First-principles data

1. moly disilicide (I4/mmm), Nb diffusion via vacancies, Mo-substitutional, in a pair with V_Mo, rich limits at Δμi = 0 or zero vacancy formation energy, whichever is reached first, without other compounds: r2SCAN meta-GGA (remark: this method missed its lab check; may not be converged with the cell's size; a structure wasn't relaxed in its final electronic state; an upper bound; diffusion in real samples may be far faster) Ea for diffusion, equilibrium cv, Mo-rich 10.34 eV, Ea for diffusion, equilibrium cv, Si-rich 8.93 eV
2. niobium disilicide (P6₂22), Bi diffusion via vacancies, Si-substitutional, in a pair with V_Si, rich limits at Δμi = 0 or zero vacancy formation energy, whichever is reached first, without other compounds: PBEsol on r2SCAN geometries (remark: the same calculation in r2SCAN missed its lab check; diffusion in real samples may be far faster) Ea for diffusion, equilibrium cv, Nb-rich 2.23 eV, Ea for diffusion, equilibrium cv, Si-rich 3.22 eV
3. vanadium(III) nitride (P6̄m2), Pd diffusion via vacancies, at a V lattice site with a paired V vacancy, rich limits bounded by the pure elements or by spontaneously forming vacancies, no competing compounds included: r2SCAN meta-GGA (remark: this method missed its lab check; a structure wasn't relaxed in its final electronic state; diffusion in real samples may be far faster) Ea for diffusion, equilibrium cv, V-rich 6.94 eV, Ea for diffusion, equilibrium cv, N-rich 4.23 eV
4. titanium disilicide (Cmcm), Ni diffusion via vacancies, substituting for Si, with an Si vacancy partner, cell setting a < c < b, rich conditions bounded by the elemental phases or by spontaneous vacancy formation, other compounds neglected: PBEsol on r2SCAN geometries (remark: the same calculation in r2SCAN missed its lab check; diffusion in real samples may be far faster) Ea for diffusion, equilibrium cv, Ti-rich 1.72 eV, Ea for diffusion, equilibrium cv, Si-rich 2.73 eV
5. TiTaN₂ (I4₁/amd), Pt diffusion via vacancies, ordered-alloy cell, substitutional defect at N as a complex with a N monovacancy: r2SCAN meta-GGA (remark: this method missed its lab check; diffusion in real samples may be far faster) activation energy for diffusion including the vacancy formation energy relative to N₂ 4.30 eV
6. RhAl (Pm-3m), Y migration by the vacancy mechanism, on Al's site, paired with a vacancy of Al, rich limits set by the pure elements or spontaneous vacancies, ignoring other compounds: PBEsol on r2SCAN geometries (remark: the same calculation in r2SCAN missed its lab check; an upper bound; diffusion in real samples may be far faster) Ea for diffusion, equilibrium cv, Rh-rich 1.93 eV, Ea for diffusion, equilibrium cv, Al-rich 3.87 eV
7. hafnium(III) nitride (Fm3̄m), In diffusion via vacancies, Hf-substitutional, in a pair with V_Hf, rich limits at Δμi = 0 or zero vacancy formation energy, whichever is reached first, without other compounds: optB86b-vdW on r2SCAN geometries (remark: the same calculation in r2SCAN missed its lab check; diffusion in real samples may be far faster) Ea for diffusion, equilibrium cv, Hf-rich 6.10 eV, Ea for diffusion, equilibrium cv, N-rich 4.44 eV
8. molybdenum monophosphide (P6̄m2), Hf diffusion via vacancies, Mo-substitutional, in a pair with V_Mo, rich limits at Δμi = 0 or zero vacancy formation energy, whichever is reached first, without other compounds: r2SCAN meta-GGA (remark: this method missed its lab check; a structure wasn't relaxed in its final electronic state; a saddle isn't fully relaxed; diffusion in real samples may be far faster) Ea for diffusion, equilibrium cv, Mo-rich 6.28 eV, Ea for diffusion, equilibrium cv, P-rich 4.87 eV
9. ruthenium monoaluminide (Pm3̄m), Be diffusion via vacancies, Al-substitutional, in a pair with V_Al, rich limits at Δμi = 0 or zero vacancy formation energy, whichever is reached first, without other compounds: r2SCAN meta-GGA (remark: this method missed its lab check; an upper bound; the vacancy wasn't relaxed in its final electronic state; diffusion in real samples may be far faster) Ea for diffusion, equilibrium cv, Ru-rich 5.49 eV, Ea for diffusion, equilibrium cv, Al-rich 6.92 eV
10. zirconium (P6₃/mmc), Ge diffusion via vacancies, Zr-site substitutional–vacancy pair, vacancy also on the Zr site: r2SCAN meta-GGA (remark: this method missed its lab check on differences between solutes) diffusion activation energy at the equilibrium vacancy concentration 3.17 eV, extrinsic diffusion activation energy (fixed vacancy concentration) 0.87 eV
11. Ti2CN (I41/amd), V migration by the vacancy mechanism, an ordered alloy, on Ti's site, paired with a vacancy of Ti: optB86b-vdW on r2SCAN geometries (remark: the same calculation in r2SCAN missed its lab check; diffusion in real samples may be far faster) activation energy of diffusion with equilibrium vacancies, referenced to bulk Ti 9.93 eV
12. titanium monosilicide (Pnma), K diffusion via vacancies, Si-site substitution plus Si vacancy, b < c < a cell convention, element-rich limits at the elemental phases or spontaneous vacancy onset, ignoring other compounds: PBEsol on r2SCAN geometries (remark: the same calculation in r2SCAN missed its lab check; an upper bound; diffusion in real samples may be far faster) Ea for diffusion, equilibrium cv, Ti-rich 2.05 eV, Ea for diffusion, equilibrium cv, Si-rich 3.75 eV
13. Ru₂Al₃ (I4/mmm), Au diffusion via vacancies, Au on an Al site next to an Al vacancy, the lowest-energy complex having Au shifted to Ru's site, μ limits set by elemental references or spontaneous vacancies, other phases excluded: r2SCAN meta-GGA (remark: this method missed its lab check; an upper bound; diffusion in real samples may be far faster) Ea for diffusion, equilibrium cv, Ru-rich 2.83 eV, Ea for diffusion, equilibrium cv, Al-rich 4.10 eV
14. tungsten monocarbide (P6̄m2), Hf diffusion via vacancies, W-substitutional, in a pair with V_W, rich limits at Δμi = 0 or zero vacancy formation energy, whichever is reached first, without other compounds: r2SCAN meta-GGA (remark: this method missed its lab check; may not be converged with the cell's size; diffusion in real samples may be far faster) Ea for diffusion, equilibrium cv, W-rich 9.78 eV, Ea for diffusion, equilibrium cv, C-rich 9.32 eV
15. ScAl (Pm3̄m), Ca diffusion via vacancies, Ca on an Al site next to an Al vacancy, the lowest-energy complex having Ca shifted to Sc's site, μ limits set by elemental references or spontaneous vacancies, other phases excluded: optB86b-vdW on r2SCAN geometries (remark: the same calculation in r2SCAN missed its lab check; the whole cell distorts, so it may depend on the cell's size; an upper bound; diffusion in real samples may be far faster) Ea for diffusion, equilibrium cv, Sc-rich 2.98 eV, Ea for diffusion, equilibrium cv, Al-rich 3.93 eV
16. zirconium disilicide (Cmcm), K diffusion via vacancies, on Si's site, paired with a Si vacancy, axes c < a < b, rich limits from the pure elements or spontaneous vacancy formation, competing phases ignored: PBEsol on r2SCAN geometries (remark: the same calculation in r2SCAN missed its lab check; diffusion in real samples may be far faster) Ea for diffusion, equilibrium cv, Zr-rich 0.81 eV, Ea for diffusion, equilibrium cv, Si-rich 1.95 eV
17. MoC (P-6m2), Mn migration by the vacancy mechanism, on C's site, paired with a vacancy of C, rich limits set by the pure elements or spontaneous vacancies, ignoring other compounds: r2SCAN meta-GGA (remark: this method missed its lab check; diffusion in real samples may be far faster) Ea for diffusion, equilibrium cv, Mo-rich 4.07 eV, Ea for diffusion, equilibrium cv, C-rich 4.50 eV
18. Ta2AlC (P63/mmc), La migration by the vacancy mechanism, on Al's site, paired with a vacancy of Al: RPBE on r2SCAN geometries (remark: the same calculation in r2SCAN missed its lab check; an upper bound; diffusion in real samples may be far faster) activation energy of diffusion with equilibrium vacancies, referenced to bulk Al 2.93 eV
19. vanadium aluminium carbide (P6₃/mmc), Fe diffusion via vacancies, Al-site substitutional–vacancy pair, vacancy also on the Al site: PBEsol on r2SCAN geometries (remark: the same calculation in r2SCAN missed its lab check; diffusion in real samples may be far faster) activation energy of diffusion with equilibrium vacancies, referenced to bulk Al 3.96 eV
20. columbium (Im3̄m), Os diffusion via vacancies, Nb-site substitutional–vacancy pair, vacancy also on the Nb site: PBEsol on r2SCAN geometries (remark: the same calculation in r2SCAN missed its lab check on differences between solutes) diffusion activation energy at the equilibrium vacancy concentration 4.70 eV, extrinsic diffusion activation energy (fixed vacancy concentration) 1.84 eV
21. RuTi (Pm-3m), Sc migration by the vacancy mechanism, on Ti's site, paired with a vacancy of Ti, rich limits set by the pure elements or spontaneous vacancies, ignoring other compounds: RPBE on r2SCAN geometries (remark: the same calculation in r2SCAN missed its lab check; an upper bound; diffusion in real samples may be far faster) Ea for diffusion, equilibrium cv, Ru-rich 4.37 eV, Ea for diffusion, equilibrium cv, Ti-rich 5.85 eV
22. molybdenum hemicarbide (Pbcn), Mn diffusion via vacancies, substituting for Mo, with an Mo vacancy partner, cell setting a < c < b, rich conditions bounded by the elemental phases or by spontaneous vacancy formation, other compounds neglected: r2SCAN meta-GGA (remark: this method missed its lab check; a lower path may be missing; diffusion in real samples may be far faster) Ea for diffusion, equilibrium cv, Mo-rich 4.95 eV, Ea for diffusion, equilibrium cv, C-rich 4.69 eV
23. NiSi2 (Fm-3m), Au migration by the vacancy mechanism, on Si's site, paired with a vacancy of Si, rich limits set by the pure elements or spontaneous vacancies, ignoring other compounds: RPBE on r2SCAN geometries (remark: the same calculation in r2SCAN missed its lab check; diffusion in real samples may be far faster) Ea for diffusion, equilibrium cv, Ni-rich 1.46 eV, Ea for diffusion, equilibrium cv, Si-rich 1.93 eV
24. tantalum(III) nitride (P6̄2m), Re diffusion via vacancies, Ta-substitutional, in a pair with V_Ta, rich limits at Δμi = 0 or zero vacancy formation energy, whichever is reached first, without other compounds: PBEsol on r2SCAN geometries (remark: the same calculation in r2SCAN missed its lab check; may not be converged with the cell's size; diffusion in real samples may be far faster) Ea for diffusion, equilibrium cv, Ta-rich 6.22 eV, Ea for diffusion, equilibrium cv, N-rich 3.53 eV
25. V2N (P-31m), Sb migration by the vacancy mechanism, on V's site, paired with a vacancy of V, rich limits set by the pure elements or spontaneous vacancies, ignoring other compounds: RPBE on r2SCAN geometries (remark: the same calculation in r2SCAN missed its lab check; diffusion in real samples may be far faster) Ea for diffusion, equilibrium cv, V-rich 4.42 eV, Ea for diffusion, equilibrium cv, N-rich 3.15 eV
26. Mo₃Al (Pm3̄n), W diffusion via vacancies, Mo-substitutional, in a pair with V_Mo, rich limits at Δμi = 0 or zero vacancy formation energy, whichever is reached first, without other compounds: r2SCAN meta-GGA (remark: this method missed its lab check; diffusion in real samples may be far faster) Ea for diffusion, equilibrium cv, Mo-rich 6.89 eV, Ea for diffusion, equilibrium cv, Al-rich 6.55 eV
27. zirconium(III) nitride (Fm3̄m), Rh diffusion via vacancies, N-substitutional, in a pair with V_N, rich limits at Δμi = 0 or zero vacancy formation energy, whichever is reached first, without other compounds: RPBE on r2SCAN geometries (remark: the same calculation in r2SCAN missed its lab check; diffusion in real samples may be far faster) Ea for diffusion, equilibrium cv, Zr-rich 3.02 eV, Ea for diffusion, equilibrium cv, N-rich 4.99 eV
28. molybdenum mononitride (Pnma), Mg diffusion via vacancies, Mo-site substitution plus Mo vacancy, b < c < a cell convention, element-rich limits at the elemental phases or spontaneous vacancy onset, ignoring other compounds: r2SCAN meta-GGA (remark: this method missed its lab check; the perfect host can distort, which makes this less sure; a structure wasn't relaxed in its final electronic state; diffusion in real samples may be far faster) Ea for diffusion, equilibrium cv, Mo-rich 3.57 eV, Ea for diffusion, equilibrium cv, N-rich 2.55 eV
29. Ni₂Al₃ (P3̄m1), Rh diffusion via vacancies, Ni-substitutional, in a pair with V_Ni, rich limits at Δμi = 0 or zero vacancy formation energy, whichever is reached first, without other compounds: r2SCAN meta-GGA (remark: this method missed its lab check; diffusion in real samples may be far faster) Ea for diffusion, equilibrium cv, Ni-rich 4.79 eV, Ea for diffusion, equilibrium cv, Al-rich 3.19 eV
30. titanium(III) nitride (Fm3̄m), Cd diffusion via vacancies, N-substitutional, in a pair with V_N, rich limits at Δμi = 0 or zero vacancy formation energy, whichever is reached first, without other compounds: RPBE on r2SCAN geometries (remark: the same calculation in r2SCAN missed its lab check; diffusion in real samples may be far faster) Ea for diffusion, equilibrium cv, Ti-rich 2.89 eV, Ea for diffusion, equilibrium cv, N-rich 4.66 eV
31. Ti3SiC2 (P63/mmc), Ir migration by the vacancy mechanism, on Si's site, paired with a vacancy of Si: optB86b-vdW on r2SCAN geometries (remark: the same calculation in r2SCAN missed its lab check; diffusion in real samples may be far faster) activation energy of diffusion with equilibrium vacancies, referenced to bulk Si 2.95 eV
32. tantalum(IV) carbide (Fm3̄m), Sc diffusion via vacancies, Ta-substitutional, in a pair with V_Ta, rich limits at Δμi = 0 or zero vacancy formation energy, whichever is reached first, without other compounds: RPBE on r2SCAN geometries (remark: the same calculation in r2SCAN missed its lab check; a saddle isn't fully relaxed; diffusion in real samples may be far faster) Ea for diffusion, equilibrium cv, Ta-rich 8.01 eV, Ea for diffusion, equilibrium cv, C-rich 7.59 eV